Simulation summary

Within PBE, Li8S3O (Pm-3m) (+0.75% biaxial strain in the (001) plane) is found to have a mean electron effective mass of 0.47 electron masses.